Computed values

Mg2Pd2Al (No. 71), +0.5% uniaxial strain along [001]; r2SCAN; lattice constant a 4.012 Å; lattice constant b 5.538 Å; lattice constant c 7.820 Å; density 5.513 g/cm³; mean distance to the nearest neighbour 2.588 Å; shortest distance from Al to its first shell of neighbours 2.460 Å
Ga2Te3 (I41md), +0.75% biaxial strain in the (001) plane; LDA; volume 33.3 Å³ per atom
Ca2SnSe2S2 (No. 55); r2SCAN (remark: doubtful); hole mass (harmonic mean over directions) 0.574 m_e
InAl3Sb2As2 (No. 8), +0.8% biaxial strain in the (010) plane; r2SCAN; longest distance from Sb to its first shell of neighbours 2.759 Å; strain normal to the (010) plane -0.472 %
Ag2TlGaSSe3 (No. 1); r2SCAN (remark: without LO-TO splitting); highest zone-center phonon 320 cm⁻¹
Pd2MgCu3 (P4/mmm), on the lattice of Pd2AgCu3; PBEsol; density of states within about 0.2 eV of the Fermi level 0.338 states/eV per atom
KAuSe2O8 (No. 2), on the lattice of RbAuSe2O8; r2SCAN; static dielectric constant 9.0
Ga3BP4 (No. 115), +1.5% biaxial strain in the (001) plane; LDA (remark: without LO-TO splitting); highest zone-center phonon 626 cm⁻¹
MgHg2Zn2Se5 (No. 119); HSE06; calculated band gap 1.39 eV
Ir3PtAl4 (No. 123); LAK; calculated band gap 0.00 eV
HfAu2Mg (No. 123); PBEsol; resistivity times mean free path, ρλ (in the basal plane) 7.451 10⁻¹⁶ Ω m²; resistivity times mean free path, ρλ (along c) 12.16 10⁻¹⁶ Ω m²
ZrSeTe (No. 12); rVV10; volume 29.0 Å³ per atom